r2SCAN ΔSCF run on alpha-Ge, interstitial Zn, at the measured lattice, charge +2, atom: Ge with 4 Ge at 2.47 to 2.52 Å and 1 Zn at 2.56 Å, 2.6 Å from the defect (remark: such values missed their lab check; one k-point can split like atoms by about 0.3 eV) finished: initial-state part of the Ge 2p shift (relative to the perfect crystal) = 0.67 eV
r2SCAN ΔSCF run on diamond cubic Si (space group #227), Ge–vacancy pair (Ge_Si–V_Si), charge 0, atom: Ge with 3 Si at 2.40 to 2.52 Å, part of the defect (remark: such values missed their lab check; the ground state's spin is unsure; one k-point can split like atoms by about 0.3 eV) finished: initial-state part of the Ge 2p shift (relative to Ge on Si's site at charge 0) = 0.05 eV